First-principles data

Formula	Symmetry	Theory	Result
Ta10Ge7	P-31m	r2SCAN	ΔEf -0.34 eV per atom
C9H12N4O2S	C2/m	r2SCAN+rVV10	electron effective mass at 9° from the a axis 2.6 m₀; me*[010] 8.6 m₀; electron mass 9° off the ab-plane normal 8.8 m₀
AlTa8	I4/mmm	r2SCAN	stiffness matrix element C11 204 GPa; stiffness matrix element C12 205 GPa; stiffness matrix element C13 165 GPa; stiffness matrix element C33 239 GPa; stiffness matrix element C44 83.2 GPa; stiffness matrix element C66 54.1 GPa
Sr4InGa3	Pmm2	r2SCAN	R(450 nm) 44 %; R(550 nm) 44 %; R(633 nm) 44 %; R(650 nm) 45 %
EuCdSn	P63mc	r2SCAN	cell volume per atom 27.7 Å^3/atom
BiLa3Na4S8	R-3m	HSE06	theoretical band-gap energy 3.18 eV
Pt5PdMg6	Cmmm	r2SCAN	palladium 4d occupation number per atom 9.6; normalized first moment of the occupied Pd 4d projected density of states about EF -3.21 eV; platinum 5d occupation number per atom 9.4; normalized first moment of the occupied Pt 5d projected density of states about EF -3.31 eV
Th2Zn17-type Zn17Dy2	-	r2SCAN	optical absorption per unit volume of a small spherical particle in water between 400 and 700 nm 8.8 μm²/μm³; optical absorption per unit volume of a small spherical particle in water between 700 and 1350 nm 4.3 μm²/μm³
CaKBO3	C2/m	HSE06	theoretical band-gap energy 4.76 eV
GaSc3O	Cmcm	r2SCAN	stiffness matrix element C44 85.0 GPa; stiffness matrix element C55 80.4 GPa; stiffness matrix element C66 85.5 GPa
Al2AgIr2MnTi2	P-4m2	r2SCAN	cell volume per atom 14.2 Å^3/atom
Mn6Co5Ga	Cmmm	r2SCAN	Drude plasma frequency 3.27 eV; root-mean-square Fermi velocity 3.70 ×10⁵ m/s; electrical resistivity times electron MFP 19.6 ×10⁻¹⁶ Ω m²; ωp,min 3.04 eV; ωp,max 3.46 eV; product of bulk resistivity and mean free path (ρ0λ) along the optimal axis 16.8 ×10⁻¹⁶ Ω m²
PdIrLaGe2	P4/nmm	r2SCAN	electric field gradient Vzz at La 1.16 ×10²¹ V/m²; lanthanum electric field gradient (EFG) asymmetry parameter 0.00; abs(CQ) for La 5.76 MHz; highest ν_NQR(La) 1.23 MHz; electric field gradient Vzz at Pd -1.63 ×10²¹ V/m²; palladium electric field gradient (EFG) asymmetry parameter 0.00
InMnBr2Cl	P21/m	r2SCAN+U+rVV10	theoretical minimum vertical gap between the valence and conduction bands 3.29 eV
CuGdSrTe2S	Cmcm	r2SCAN+rVV10	cell volume per atom 26.4 Å^3/atom
Ga2AgPdSr	I-4m2	r2SCAN	resistivity–mean free path product along the worst axis 15.9 ×10⁻¹⁶ Ω m²